Simulation summary

Task: estimate the DFT (r2SCAN) result for a (112)-oriented Au5Cu2Ni surface in P4/mmm, #123 (no spin).
Answer: surface energy γ 1.12 J/m2

Task: estimate the DFT (r2SCAN) result for a (123)-oriented PtMo5Ta6 surface in Immm, #71.
Answer: workfunction 4.63 eV

Q: What does r2SCAN+rVV10 give for the (013) surface of KSc3O5 in Pnma?
A: The surface energy γ is 0.99 J/m2.

Q: What does DFT (r2SCAN) give for ZnSiAs2 in Pna21, #33?
A: The calculated E_g is 1.32 eV.
Experimentally, ZnSiAs2 (chalcopyrite, I-42d) has a band gap of 1.7 eV (298 K).